DFT results

Crystal, Symmetry, Case, Functional, Calculated gap between filled and empty levels [eV]
CuLaO₃, P2₁/c, "neutral Cu vacancy, 40-atom cell", GGA-PBEsol, 0.043